With GAM, we obtain for Hg1 Pd10 Zn1 (C2/m, no. 12) a density of states within about 0.4 eV of the Fermi level of 1.355 states/eV per atom. With PBEsol, we obtain for B4 Ta1 Zr1 (P6/mmm, no. 191) ((2,2) superlattice) a density of states within about 0.4 eV of the Fermi level of 0.191 states/eV per atom. With HSE06, we obtain for La2 Pd1 Rh3 Ti4 (Amm2, no. 38) a density of states within about 0.4 eV of the Fermi level of 0.705 states/eV per atom, a highest zone-centre vibration of the computed cell of 300.1 cm⁻¹ and an energy of mixing from LaTi2Rh2 and LaTi2Pd2 in the I4/mmm structure of -11.32 meV/atom. With HSE06, we obtain for As1 Ba4 Ge1 (P4/mmm, no. 123) a density of states within about 0.4 eV of the Fermi level of 0.464 states/eV per atom and a highest zone-centre vibration of the computed cell of 129.0 cm⁻¹.